Simulation summary

r²SCAN gives Au at the Cu(111)/TaN(0001) coincidence interface with N-terminated WC-type TaN (substitutional at the Cu site under greatest compression, 0.66 nm² per solute, 4:3 supercell matching, rotation 30°, in-plane strain in TaN of -0.6% and -0.6%) (remark: not checked against measurements; an idealized interface, with no sites tried inside the TaN) a dopant or impurity segregation energy, bulk Cu substitutional site as zero (negative if trapped) of 0.66 eV.
r2SCAN molecular dynamics predicts that the recoil ejection of NH3 from the surface of initially bare TiN(100), then modified (added H: 11.2 per nm²) (kick along the outward normal to the group NH3 as a whole, which has 1 N-Ti bond to the surface and whose N lies 0.49 Å below the highest atom, 0.71 nm² cell at 0 K, one trajectory after a recoil of 1.129 eV) (remark: may be off, as the trajectory didn't conserve energy well) has a surface-normal KE of NH3 at 16.3 fs of 0.76 eV, a surface-normal KE of NH3 at 34.3 fs of 0.44 eV, a surface-normal KE of NH3 at 61.3 fs of 0.26 eV, a surface-normal KE of NH3 at 92.8 fs of 0.20 eV and a surface-normal KE of NH3 at 127.3 fs of 0.17 eV.
GGA-PBEsol predicts that the perovskite phase of GdScO3 (Pnma phase, (110) film biaxially strained by -2%, pseudocubic setting with a ≤ b) (remark: the same calculation in PBEsol on the r2SCAN+rVV10 structure missed its lab check) has an optical relative permittivity parallel to a of 4.95, an ε_∞ along b of 4.95 and an optical permittivity ε_∞ along c of 4.66.
RPBE//r2SCAN+rVV10 gives the reaction H2S → SH* + H* (dissociative adsorption) on bare InP(110) surface (1.47 nm² slab cell) (remark: r2SCAN+rVV10 missed its lab check on barriers) a forward reaction barrier from the adsorbed state of 0.79 eV, a TS energy vs. separated reactants of 0.46 eV and a reverse activation energy of 1.07 eV.
r2SCAN+rVV10 predicts that the reaction O-H* + O-Ti(C5H5)(NMe2)2* → (O)2Ti(C5H5)(NMe2)* + HNMe2 (later ligand exchange; following O-H* + TiCp(NMe2)3 → O-Ti(C5H5)(NMe2)2* + HNMe2; the grafted Ti is bonded to one O of the surface) on a-SiO2 at a surface coverage of 4.1 OH/nm² (periodic cell with a 1.45 nm² cross section) (remark: one patch of a glass that a learned potential made) has a highest occupied orbital energy E_HOMO of the unreacted slab (vacuum level at zero) of -5.20 eV, an energy of the slab's lowest unoccupied state relative to the vacuum level before reaction of -2.23 eV, a highest occupied level of the slab relative to the vacuum level after the reaction and removal of any gaseous product of -5.58 eV and an energy of the slab's lowest unoccupied state relative to the vacuum level after reaction and removal of any gas-phase product of -2.24 eV.
HSE gives W on Ti's site in tetragonal SrTiO3 (space group I4/mcm) (charge +1, spin 1/2, about C1 symmetry, nucleus: Ti with 6 O at 1.88 to 2.03 Å, 3.95 Å from the atom with the most spin) (remark: hardly checked against measurements for such a metal; much of the isotropic part may be the PAW potential's error; some of the distortion may be the host's own; the orbital term is left out, and may be large) a ⁴⁷Ti Fermi contact term a_iso of 3.26 MHz.
HSE06 ΔSCF on r2SCAN+rVV10 geometries predicts that a Cl atom (bonded to Si, and to Ga of the surface; Cl-Si 2.13 Å, Cl-surface Ga 2.53 Å; one of 2 alike) of intact adsorbed Si2Cl6 on bare GaN(10-10) (coverage 1.01 per nm²) (remark: not checked against measurements; partly dissociated, with a bond stretched by over 18%; at best metastable, as a reacted form is lower) has a Cl 2p3/2 XPS chemical shift referenced to the Cl atom bonded to Si in the free Si2Cl6 molecule of -1.12 eV.
r2SCAN+rVV10 predicts that ZrO2:N,F in the polar Pca21 orthorhombic phase, 1.56% N and 1.56% F anion-site substitution (unstressed, Zr32O62NF simulation cell, uniform polarization switching through a tetragonal intermediate structure) has a mean anion displacement relative to the cations of 0.569 Å and a Z* of an anion averaged over its travel of -1.94 e.
HISS gives a missing O atom with added H near the Al2O3-on-Ga-terminated-GaAs(001) interface (0.1 Å into the amorphous Al2O3 from interface 1, the upper cation-terminated (001) face of GaAs against Al2O3) (remark: one site in one model; includes a wider rearrangement of the stack; its depth differs with its charge; the same calculation in HSE06 missed its lab check) a defect transition level (+3/+1) above E_V of GaAs of 1.32 eV.
r2SCAN on r2SCAN+rVV10 geometries predicts that a surface Ru atom (bonded to 6 Al and 4 Ru, and to Mg of the adsorbate; level with the adsorbate-free surface's top heavy atom; one of 2 alike) beside intact adsorbed MgCp2 on bare RuAl(110) (coverage 1.00 per nm²) (remark: partly dissociated, with a bond stretched by over 18%; at best metastable, as a reacted form is lower) has an atoms-in-molecules (AIM) charge on Ru in the ground state of -2.09 e and a net Bader charge of the core-ionized ruthenium atom, core-hole charge included of -1.88 e.
ωB97X-D3(BJ) predicts that an intermediate in the gas-phase oxidative addition of PH3 to Pt(CH3)2 to give PtH(CH3)2(PH2) (on the singlet surface, new bonds made with the old ones still present) has a S − S(separated reactants) at 298 K and 1 bar of -147.0 J/(mol K) and a Hirshfeld charge of the first reactant fragment of -0.07 e.
PBEsol on r2SCAN geometries gives Ir solute in hafnium diboride (space group P6/mmm, hexagonal) (rich limits from the elemental reference phases or the onset of spontaneous vacancy formation, neglecting secondary compound phases) (remark: not checked against measurements; may not be converged with the cell's size; this route is in doubt) an equilibrium interstitial diffusion activation energy Q in the Hf-rich limit, measured from its lowest-energy site of 9.23 eV and an equilibrium interstitial diffusion activation energy Q in the B-rich limit, measured from its lowest-energy site of 10.29 eV.
DD-PBE0 on r2SCAN geometries predicts that a single interstitial Ni atom in a-SiBCN:H with 8% H (charge 0 e, most stable site in each amorphous cell, cell-averaged) (remark: not checked against measurements; the glass is a bond-switching model; the guest binds to a flaw of the glass in some cells; the glass settled further in some cells) has an insertion energy relative to an isolated Ni atom of -3.29 eV.
r2SCAN+rVV10 gives an adatom of Al on the S face of free-standing Janus 2H-MoSSe monolayer (remark: depends on the cell's size; a carrier spreads over the cell; not checked against measurements) a binding energy of the free neutral atom to the sheet (positive if bound) of 1.89 eV.
RPBE ΔSCF on r2SCAN+rVV10 geometries predicts that an S atom (in FS; bonded to F, and to 4 Ta of the surface) of reacted SF6 (split into FS (on Ta) and 5 × F (on Ta)) on pristine tantalum (110) substrate (0.81 nm⁻² coverage) (remark: its lab check passed, but had no case like this; other products may be lower) has a S 2p3/2 BE (vs. E_F, one-point calibration to experiment) of 163.20 eV.
r²SCAN predicts that a Zn atom (bonded to 4 O; 3.56 Å from the defect) at an O vacancy with one H 2.0 Å away (charge -1; as H on metal; the missing O was bonded to 1 In and 2 Ga; the metals nearest to the vacant site are In at 1.5 Å, Ga at 2.0 Å, Ga at 2.6 Å, Zn at 3.3 Å and Ga at 3.4 Å) in amorphous indium gallium zinc oxide with an atomic ratio of In:Ga:Zn = 2:3:1 (remark: not checked against measurements; a learned potential made the glass; it may ionize in a larger cell; metals trap two of the electrons, and in HSE06 such forms are almost never as stable as charge +1; without the cell's charged background, about 0.2 eV higher per unit of positive charge; with the core hole its sign may differ) has an initial-state contribution to the Zn 1s binding energy shift from the average over Zn atoms in the defect-free film of -0.12 eV and an initial-state ΔBE(Zn 1s) vs. the same atom without the defect of -0.03 eV.
HSE06 ΔSCF on r2SCAN+rVV10 geometries predicts that a C atom (in C5H14NOSn; bonded to 3 H and N; one of 2 alike) of the adsorbed product of the step O-Sn(iPr)(NMe2)2* + H2O → O-Sn(iPr)(NMe2)(OH)* + HNMe2 (earlier: Sn(iPr)(NMe2)3 binds at O-H and loses NMe2 as HNMe2) on hydroxylated w-ZnO(0001) with a bridging OH coverage of 5.6 nm⁻² (0.92 nm⁻² coverage) (remark: its lab check passed, but had no case like this; the slab has an unscreened polarization field; the slab's own field lowers the top's lines by roughly 0.2 eV against the substrate's; the product may have lower forms) has a C 1s core-level binding energy (CLBE, from the surface's pre-adsorption vacuum level, aligned to one measured peak) of 288.64 eV.
r2SCAN+rVV10//rev-vdW-DF2 predicts that the SiH3Cl* → SiH2Cl* + H* step on Si-terminated TaSi2(10-12) at a CH3 precoverage of 7.9 nm⁻² (simulation cell of 1.53 nm² in the surface plane) (remark: the same calculation in rev-vdW-DF2 missed its lab check on clean surfaces' barriers; the surface itself rearranges; the layer has a lower arrangement that the search missed) has a reverse reaction barrier with respect to separately adsorbed products of 1.26 eV.
HSE gives Ni substituting for Si (Ni_Si) in zinc-blende Si0.5Ge0.5 (an ordered alloy, charge -2, spin 1, about C3v symmetry, nucleus: Si with 4 Ge at 2.40 Å, 7.84 Å from the atom with the most spin, mean of 6 alike) (remark: the isotropic part lacks core polarization) an eigenvalue of A(²⁹Si) closest to zero of -3.13 MHz, a ²⁹Si A-tensor principal component of second-largest magnitude of -3.20 MHz and a largest-magnitude principal value of the ²⁹Si hyperfine tensor of -4.77 MHz.
TASK gives C on Si's site near the interface of nitrided SiO2 on the polar faces of 4H-SiC (0.9 Å into the amorphous SiO2 from interface 2, the C face, (000-1), of 4H-SiC against nitrided SiO2, at a site bonded to 1 C + 3 O) (remark: one site in one model; one charge is only metastable; includes a wider rearrangement of the stack; not converged with the cell's size; its depth differs with its charge; the same calculation in HSE06 missed its lab check) a +2/+1 trap level above the valence band edge of 4H-SiC of -0.74 eV.
PBEsol ΔSCF on r2SCAN geometries predicts that a Zn monovacancy paired with Ag substituting for Zn (V_Zn–Ag_Zn) in zinc-blende ZnS (charge -1, atom: S with 1 S at 2.15 Å and 2 Zn at 2.38 Å, 1.8 Å from the defect) (remark: such values missed their lab check, which had only other elements) has a S 2p core-level shift relative to the perfect crystal of 0.24 eV.
r²SCAN predicts that a Zn atom (bonded to 4 O at 1.88 to 2.13 Å) in non-crystalline In-Zn oxide of metal composition In:Zn = 1:3 (pristine structure from quench run 5) (remark: such values missed their lab check; a learned potential made the glass) has a ⁶⁷Zn quadrupolar coupling constant C_Q of 25.6 MHz and an EFG asymmetry parameter η of 0.67.
r²SCAN predicts that trinickel silicide (space group Pm-3m, cubic) (Cu3Au-type (L1_2), tensile loading in the [110] direction, zero transverse and shear stresses) (remark: past the first instability in r2SCAN) has a lateral strain ε_lat parallel to [001] at 12.5% axial extension of -7.4 %.
r2SCAN+rVV10 with HSE06 band edges predicts that Al substituting for Mg (Al_Mg) in ordered Mg0.75Cd0.25Te (space group P-43m, cubic) (atomically ordered alloy, growth limit most favourable to defect formation, aluminum and magnesium chemical potentials of 0 and -1.11 eV, respectively, measured from the elements) (remark: not checked against measurements) has a ΔE_f(q = +1) with the Fermi energy at the VBM of -1.38 eV, a ΔE_f(q = -1) with the Fermi energy at the VBM of 3.90 eV and an energy of defect formation with the Fermi level at the gap centre of 0.00 eV.